Simulation summary

## gaseous ZnH(hmds), name: (bis(trimethylsilyl)amido)hydridozinc
binary-encounter-Bethe (BEB) theory on G0W0 levels//ωB97X-D3(BJ) results
remark: this method missed its lab check
σ_max (total electron-impact ionization): 31.2 Å²

## gaseous TaCl4(NHtBu), name: (tert-butylamido)tetrachlorotantalum
binary-encounter-Bethe (BEB) theory on G0W0 levels//ωB97X-D3(BJ) results
remark: not checked against measurements
σ_max (total electron-impact ionization): 32.0 Å²
electron kinetic energy at the ionisation cross-section peak (E_peak): 71 eV

## gaseous InMe2(OH2), name: aquadimethylindium
binary-encounter-Bethe (BEB) theory on Hartree-Fock orbitals with an ωB97M-V threshold results
remark: this method missed its lab check
σ_max (total electron-impact ionization): 13.0 Å²

## gaseous GeH2(py), name: dihydrido(pyridine)germanium
binary-encounter-Bethe (BEB) theory on Hartree-Fock orbitals with an ωB97M-V threshold results
remark: this method missed its lab check
σ_max (total electron-impact ionization): 16.6 Å²